Task: estimate the SevenNet-l3i5 (machine-learned potential) result for PrSeF [P4/nmm] (with the lattice vectors of PrSF).
Answer: lowest optical-branch frequency at the BZ center (negative for an imaginary mode) 84.34 cm^-1

Q: What does DD-RSH-CAM give for NaAgTe [Cmme]?
A: The calculated E_gap is 2.91 eV.

Q: What does LDA give for BaZnBiH [P3m1]?
A: The formation enthalpy is -0.66 eV/atom.

Task: estimate the r2SCANh result for magnesium chloride (MgCl2) [P63mc].
Answer: calculated direct gap E_g,dir 7.170 eV
In experiments on MgCl2 (R-3m), the band gap is 9.2 eV.

Q: What does HSE06 give for ScIn2AlN4 [R3m] (+2% biaxial strain in the (0001) plane, other dimensions held)?
A: The calculated E_gap is 2.52 eV.

Q: What does r2SCAN give for Ba2HgAuAs2 [P-6m2] (remark: without LO-TO splitting)?
A: The highest Γ-point phonon frequency is 138 cm^-1.

Q: What does PBEsol give for CaGaH5 [P21] (+1% biaxial strain in the (001) plane)?
A: The volume is 10.2 A^3/atom.

Task: estimate the HSE12 result for Ga2BP3 [I-4m2].
Answer: calculated E_gap 1.70 eV